Computed values

the aqueous cleavage of the Si-O bond of Si(OH)3-OAl(OH)2(H2O) (a cluster model of a silicate of Al) by water (3 further explicit waters, in pure water, associative path) was studied in r2SCAN-D4/SMD//B3LYP-D4 (remark: this method missed its lab check; the change with temperature is unreliable; the metal has fewer neighbors than in many solids, so may react far more easily than its film; the metal may hold too few waters; forms with a further bridge, which can be much lower, were left out), where its log10 of the Eyring rate per bond in s⁻¹ (80 °C, in pure water) equals 1.3 and its log10 of the Eyring rate per bond in s⁻¹ (160 °C, in pure water) equals 3.2.

the aqueous cleavage of the Si-O bond of Si(OH)3-OH by HO2⁻ (keeping its O-O bond) (3 additional explicit H₂O, etchant at 1 mol L⁻¹, associative reaction path) was studied in ωB97M-V/C-PCM//B3LYP-D4 (remark: this method missed its lab check; the change with temperature is unreliable), where its log10 of the Eyring rate per bond in s⁻¹ (80 °C, 1 mol/L of etchant) equals 3.8.

Within LC-ωPBE-D3(BJ)/SMD//B3LYP-D4, the attack of HF(aq) that breaks the Si–N bond of Si(NH2)F2-N(SiH3)2 (a cluster representing silicon nitride) (3 additional explicit H₂O, etchant at 1 mol L⁻¹, associative reaction path) (remark: this method missed its lab check; the change with temperature is unreliable; ωB97M-V's Si-N barriers are far below those from measured etch rates) is found to have a log10 of the Eyring rate per bond in s⁻¹ (80 °C, 1 mol/L of etchant) of 5.2.

the aqueous cleavage of the Ge-Ge bond of GeH2(GeH3)-GeH3 (a cluster model of germanium) by HF with H3O⁺ (microsolvated by 3 additional H2O, c(preassociated etchant) = 1 mol/L, direct path without an adduct) was studied in PBE0-D3(BJ)/SMD//B3LYP-D4 (remark: this method missed its lab check; the change with temperature is unreliable; ωB97M-V's barriers for Ge and SiGe are far above those from measured etch rates), where its log10 of the Eyring rate per bond in s⁻¹ (80 °C, 1 mol/L of preassociated etchant) equals -15.0.

the aqueous oxidation of the Si-C bond of Si(OH)3-CH3 (a cluster model of a low-k organosilicate) by peracetic acid (3 further explicit waters, etchant at 1 mol/L, multistep oxidation) was studied in LC-ωPBE-D3(BJ)/SMD//B3LYP-D4 (remark: this method missed its lab check; the change with temperature is unreliable), where its log10 of the Eyring rate per bond in s⁻¹ (80 °C, 1 mol/L of etchant) equals -15.6.

Within ωB97M-V/C-PCM//B3LYP-D4, the aqueous cleavage of the Si-H bond of Si(OSiH3)(SiH3)(OH)-H (a cluster model of silicon with oxygen) by HF (3 additional explicit H₂O, etchant at 1 mol L⁻¹, associative reaction path) (remark: this method missed its lab check; the change with temperature is unreliable) is found to have a log10 of the Eyring rate per bond in s⁻¹ (80 °C, 1 mol/L of etchant) of 0.1.

Within LC-ωPBE-D3(BJ)/SMD//B3LYP-D4, the aqueous Si(GeH3)2F-GeH3 + OH⁻ reaction (Si–Ge cleavage, SiGe cluster model) (3 additional explicit H₂O, etchant at 1 mol L⁻¹, associative reaction path) (remark: this method missed its lab check; the change with temperature is unreliable; ωB97M-V's barriers for Ge and SiGe are far above those from measured etch rates) is found to have a log10 of the Eyring rate per bond in s⁻¹ (80 °C, 1 mol/L of etchant) of 5.7.

the aqueous cleavage of the B-N bond of B(NH2)(OH)-NHB(NH2)2 (a cluster model of boron nitride) by acid hydrolysis with H3O⁺ (3 additional explicit H₂O, etchant at 1 mol L⁻¹, associative reaction path) was studied in r2SCAN-D4/SMD//B3LYP-D4 (remark: this method missed its lab check; the change with temperature is unreliable; probably overstates the barrier, as another protonated group would leave first), where its log10 of the Eyring rate per bond in s⁻¹ (80 °C, 1 mol/L of etchant) equals 7.8 and its log10 of the Eyring rate per bond in s⁻¹ (160 °C, 1 mol/L of etchant) equals 7.9.

Within LC-ωPBE-D3(BJ)/SMD//B3LYP-D4, the attack of HF(aq) that breaks the Si–N bond of Si(NHSiH3)2(NH2)-NH2 (a cluster representing silicon nitride) (3 additional explicit H₂O, etchant at 1 mol L⁻¹, associative reaction path) (remark: this method missed its lab check; the change with temperature is unreliable; ωB97M-V's Si-N barriers are far below those from measured etch rates) is found to have a log10 of the Eyring rate per bond in s⁻¹ (80 °C, 1 mol/L of etchant) of 9.2.

the reaction of H3O⁺(aq) with the GaP model cluster Ga(OH)2(H2O)-PH2 that hydrolyzes the Ga–P bond (hydrolysis reaction, 3 additional explicit waters, etchant concentration 1 mol/L) was studied in LC-ωPBE-D3(BJ)/SMD//B3LYP-D4 (remark: this method missed its lab check; the change with temperature is unreliable; the metal has fewer neighbors than in many solids, so may react far more easily than its film; the metal may hold too few waters; ωB97M-V's barriers on metals are below measured ones), where its log10 of the Eyring rate per bond in s⁻¹ (80 °C, 1 mol/L of etchant) equals 5.0 and its log10 of the Eyring rate per bond in s⁻¹ (160 °C, 1 mol/L of etchant) equals 4.5.

the aqueous cleavage of the Si-N bond of Si(OH)3-NHSiH3 (a cluster model of silicon nitride) by water (helped by acetic acid) (3 further explicit waters, etchant at 1 mol/L, associative path) was studied in r2SCAN-D4/SMD//B3LYP-D4 (remark: this method missed its lab check; the change with temperature is unreliable; ωB97M-V's Si-N barriers are far below those from measured etch rates), where its log10 of the Eyring rate per bond in s⁻¹ (80 °C, 1 mol/L of etchant) equals 5.2.

Within LC-ωPBE-D3(BJ)/SMD//B3LYP-D4, HF-mediated In–N bond scission in the InN model cluster In(OH)F(H2O)-NHIn(OH)2(H2O) in water (3 extra explicit H2O, [etchant] = 1 M, incoming ligand coordinates to the metal first) (remark: this method missed its lab check; the change with temperature is unreliable; the metal has fewer neighbors than in many solids, so may react far more easily than its film; the metal may hold too few waters; ωB97M-V's barriers on metals are below measured ones; forms with a further bridge, which can be much lower, were left out) is found to have a log10 of the Eyring rate per bond in s⁻¹ (80 °C, 1 mol/L of etchant) of 3.7.

Si–Cl hydrolysis of Si(OH)3-Cl (aqueous, HF-assisted) (reactants plus 3 explicit H2O, etchant conc. 1 M, direct non-adduct route) was studied in r2SCAN-D4/SMD//B3LYP-D4 (remark: this method missed its lab check; the change with temperature is unreliable), where its log10 of the Eyring rate per bond in s⁻¹ (80 °C, 1 mol/L of etchant) equals 4.2.

the aqueous cleavage of the Si-O bond of Si(CH2Cl)(OH)2-OSiH3 (a cluster model of a low-k film or a silane's monolayer) by HF (3 additional explicit H₂O, etchant at 1 mol L⁻¹, associative reaction path) was studied in LC-ωPBE-D3(BJ)/SMD//B3LYP-D4 (remark: this method missed its lab check; the change with temperature is unreliable), where its log10 of the Eyring rate per bond in s⁻¹ (80 °C, 1 mol/L of etchant) equals 2.9.

Within PBE0-D3(BJ)/SMD//B3LYP-D4, H3PO4-mediated Sc–O bond scission in the Sc2O3 model cluster Sc(OH)2(H2O)-OSc(OH)2(H2O) in water (3 extra explicit H2O, [etchant] = 1 M, incoming ligand coordinates to the metal first) (remark: this method missed its lab check; the change with temperature is unreliable; the metal has fewer neighbors than in many solids, so may react far more easily than its film; the metal may hold too few waters; ωB97M-V's barriers on metals are below measured ones; forms with a further bridge, which can be much lower, were left out) is found to have a log10 of the Eyring rate per bond in s⁻¹ (80 °C, 1 mol/L of etchant) of 5.6 and a log10 of the Eyring rate per bond in s⁻¹ (160 °C, 1 mol/L of etchant) of 6.8.

Within r2SCAN-D4/SMD//B3LYP-D4, the wet-etch step in which aqueous HF2⁻ with NH4⁺ cleaves the Ge-Ge bond of GeH2(GeH3)-GeH3 (cluster model of Ge) (microsolvated by 3 additional H2O, c(preassociated etchant) = 1 mol/L, direct path without an adduct) (remark: this method missed its lab check; the change with temperature is unreliable; ωB97M-V's barriers for Ge and SiGe are far above those from measured etch rates) is found to have a log10 of the Eyring rate per bond in s⁻¹ (80 °C, 1 mol/L of preassociated etchant) of -10.8.